DFT results

LDA run on BaHfS3 (R-3c, #167), v_Ba⁰ center, calculated in a cell of 30 atoms (remark: doubtful) finished: total spin moment per cell = 0.004 μB